Calculated properties

Within HSE06, the Sn_Sb defect in Sr2Rh5Sb4 (space group Fmmm) (on 1 of 12 sublattice sites) (remark: doubtful: it includes the strain energy of another functional's geometry) is found to have a substitutional energy of 0.05 eV.
Within optB88-vdW, the Zn_Al defect in Ba2Al (space group I4/mmm) (on 1 of 9 sublattice sites) (remark: doubtful: it includes the strain energy of another functional's geometry) is found to have a substitutional energy of -0.33 eV.
The Ru_Y defect in Y2C3N6 (space group C2/m) (on 1 of 6 sublattice sites) was studied in r2SCAN, where its substitutional energy equals 8.48 eV.
Within HSE06, the N_O defect in Ba2TiMoO6 (space group I4/mmm) (on 1 of 18 sublattice sites) (remark: doubtful: the cell isn't fully relaxed) is found to have a substitutional energy of 2.63 eV.
The Au_Ag defect in YAg2Al (space group Fm-3m) (on 1 of 32 sublattice sites) was studied in r2SCAN, where its substitutional energy equals -0.89 eV.
Within PBEsol, the S_O defect (site 2 of 2) in La3BiO6 (space group R-3) (on 1 of 24 sublattice sites) (remark: doubtful: two programs disagree under PBEsol) is found to have a substitutional energy of 2.01 eV.
The Au_Ag defect in Ba2AgZn3 (space group Fmmm) (on 1 of 4 sublattice sites) was studied in r2SCAN+SOC (remark: doubtful: it includes the strain energy of another functional's geometry), where its substitutional energy equals -1.04 eV.
Within r2SCAN+rVV10, the Rh_Co defect in MgLa2CoO6 (space group R-3) (on 1 of 4 sublattice sites) is found to have a substitutional energy of 1.10 eV.
Within r2SCAN+rVV10, the Bi_Se defect in Cd3Se2Te (space group Imm2) (on 1 of 10 sublattice sites) (remark: doubtful: it includes the strain energy of another functional's geometry) is found to have a substitutional energy of 2.73 eV.
The W_Cu defect in stannite Cu2ZnGeSe4 (on 1 of 8 sublattice sites) was studied in PBEsol, where its substitutional energy equals 3.07 eV.
The Sn_In defect in ZnIn2 (space group Fm-3m) (on 1 of 16 sublattice sites) was studied in PBEsol, where its substitutional energy equals 0.05 eV.
The Sn_As defect in Cu3AsS4 (space group I-42m) (on 1 of 4 sublattice sites) was studied in r2SCAN+rVV10, where its substitutional energy equals -1.16 eV.
The B_Si defect (site 1 of 4) in Ge2Si2C (space group Imm2) (on 1 of 20 sublattice sites) was studied in HSE06 (remark: doubtful: it includes the strain energy of another functional's geometry), where its substitutional energy equals -0.37 eV.
Within PBEsol, the In_Ca defect in CaSO4 (space group I41/a) (on 1 of 8 sublattice sites) is found to have a substitutional energy of 6.05 eV.
Within r2SCAN, Cd substituting for Zr in Zr3Zn3N (space group Fd-3m) (1 in 12) is found to have a substitutional energy of 2.20 eV.
F substituting for O (site 2 of 6) in LaTiNbO6 (space group C2) (1 in 24) was studied in PBEsol, where its substitutional energy equals 0.22 eV.
Within r2SCAN, the Pd_Ni defect (site 1 of 2) in Hf2ZrNi2Si3 (space group C2/m) (on 1 of 12 sublattice sites) is found to have a substitutional energy of 0.06 eV.
The Bi_Si defect in orthorhombic Ba2SiO4 (on 1 of 4 sublattice sites) was studied in HSE06, where its substitutional energy equals 8.82 eV.
Within MS-PBEl, the Br_Te defect (3-fold site) in Sb4Te3 (space group R-3m) (on 1 of 12 sublattice sites) is found to have a substitutional energy of 0.29 eV.
Within HSE06, Zr substituting for Ca in Ca2Zn3InGa4 (space group C222) (1 in 6) (remark: doubtful: it includes the strain energy of another functional's geometry) is found to have a substitutional energy of 0.99 eV.
Within HSE06, the Sb_Bi defect in Ba2In2Bi2P (space group C2/m) (on 1 of 8 sublattice sites) is found to have a substitutional energy of -0.06 eV.
Within SOGGA11, Pt substituting for Au in AuGa (space group Pnma) (1 in 16) (remark: doubtful: it includes the strain energy of another functional's geometry) is found to have a substitutional energy of -0.96 eV.
Cd substituting for Mn in YMn3Al4O12 (space group Im-3) (1 in 6) was studied in r2SCAN (remark: not the ground state), where its substitutional energy equals 4.03 eV.
Hf substituting for Y in CaYIn6 (space group P4/mmm) (1 in 4) was studied in vdW-DF-cx (remark: doubtful: it includes the strain energy of another functional's geometry), where its substitutional energy equals 1.57 eV.
Within PBEsol, the S_F defect in LaInF6 (space group Fm-3m) (on 1 of 24 sublattice sites) is found to have a substitutional energy of 5.08 eV.
Within r2SCAN, the Mo_Hf defect in Hf2S (space group P-3m1) (on 1 of 18 sublattice sites) is found to have a substitutional energy of 2.33 eV.
Within MS-PBEl, the Y_La defect in LaTiPO (space group P4/nmm) (on 1 of 8 sublattice sites) (remark: doubtful: it includes the strain energy of another functional's geometry) is found to have a substitutional energy of 0.12 eV.
Within SOGGA, the I_S defect (site 6 of 8) in ZnS (space group P3m1) (on 1 of 24 sublattice sites) (remark: doubtful: it includes the strain energy of another functional's geometry) is found to have a substitutional energy of 2.67 eV.
In substituting for Zn in BaPtZn (space group P63/mmc) (1 in 12) was studied in r2SCAN+SOC (remark: doubtful: it includes the strain energy of another functional's geometry), where its substitutional energy equals 0.10 eV.
The Cu_Zn defect (3-fold site) in Sr2PdZn5 (space group P21/m) (on 1 of 20 sublattice sites) was studied in r2SCAN, where its substitutional energy equals 0.47 eV.
The Ga_In defect in pyrochlore-type In2Si2O7 (on 1 of 8 sublattice sites) was studied in optPBE-vdW (remark: doubtful: it includes the strain energy of another functional's geometry), where its substitutional energy equals -0.42 eV.
Within PBEsol, the Co_Fe defect in Y2FeZnC (space group P4/mmm) (on 1 of 6 sublattice sites) is found to have a substitutional energy of -0.19 eV.